## the gas-phase dissociative electron attachment e⁻ + ScCl3(PMe3) → ScCl2(PMe3)⁻ + Cl
B2GP-PLYP-D3(BJ)//ωB97X-D3(BJ) results
remark: not checked against measurements
thermodynamic energy threshold E_thr at 0 K: 5.13 eV

## gas-phase dissociative ionization e⁻ + YCl2(OSiMe3) → YCl2 + OSiMe3⁺ (rearranged) + 2 e⁻
r²SCAN-D4//ωB97X-D3(BJ) results
remark: not checked against measurements
thermodynamic energy threshold E_thr at 0 K: 11.78 eV

## process GeF4(PH3)(g) + e⁻ → GeF3(PH3)(g) + F⁺(g) + 2e⁻
CCSD(T)//ωB97X-D3(BJ) results
remark: not checked against measurements
thermodynamic energy threshold E_thr at 0 K: 22.56 eV

## gas-phase ion-pair dissociation e⁻ + WF5(NiPr2) → WF4(NiPr2)⁺ + F⁻ + e⁻
PBE0-D3(BJ)//ωB97X-D3(BJ) results
remark: not checked against measurements
thermodynamic energy threshold E_thr at 0 K: 8.35 eV

## gas-phase dissociative electron attachment e⁻ + V(vinyl)4 → V(vinyl)3⁻ (rearranged) + C2H3
B2GP-PLYP-D3(BJ)//ωB97X-D3(BJ) results
remark: not checked against measurements
thermodynamic energy threshold E_thr at 0 K: 1.34 eV

## gas-phase dissociative ionization e⁻ + LaCl2(OSiMe3) → LaCl(OSiMe3) + Cl⁺ + 2 e⁻
CCSD(T)//ωB97X-D3(BJ) results
remark: not checked against measurements
thermodynamic energy threshold E_thr at 0 K: 18.14 eV

## gas-phase dissociative electron attachment e⁻ + AsMe2(OiPr) → AsMe(OiPr)⁻ + CH3
CCSD(T)//ωB97X-D3(BJ) results
remark: not checked against measurements
thermodynamic energy threshold E_thr at 0 K: 1.88 eV

## gas-phase dissociative electron attachment e⁻ + BCpMe2 → BMe2⁻ + Cp
B2GP-PLYP-D3(BJ)//ωB97X-D3(BJ) results
remark: not checked against measurements
thermodynamic energy threshold E_thr at 0 K: 3.69 eV

## gas-phase ion-pair formation e⁻ + BMe3(NMe3) → BMe2(NMe3)⁺ + CH3⁻ + e⁻
CCSD(T)//ωB97X-D3(BJ) results
remark: not checked against measurements
thermodynamic energy threshold E_thr at 0 K: 8.22 eV

## gas-phase dissociative electron attachment e⁻ + Ti(NMe2)3(SMe) → Ti(NMe2)2(SMe)⁻ + NMe2
PBE0-D3(BJ)//ωB97X-D3(BJ) results
remark: not checked against measurements
thermodynamic energy threshold E_thr at 0 K: 2.73 eV

## gas-phase dissociative ionization e⁻ + Ge(SMe)4 → Ge(SMe)3 + SMe⁺ (rearranged) + 2 e⁻
ωB97M-V//ωB97X-D3(BJ) results
remark: not checked against measurements
thermodynamic energy threshold E_thr at 0 K: 10.96 eV

## gas-phase ion-pair formation e⁻ + SnHEt3 → SnEt3⁺ + H⁻ + e⁻
CCSD(T)//ωB97X-D3(BJ) results
remark: not checked against measurements
thermodynamic energy threshold E_thr at 0 K: 8.67 eV